* RuSnSe, (010) film, about 9 Å thick (on the ordered crystal's own axes), with Te for the outermost Se: HSE06 hybrid DFT work function Φ 4.50 eV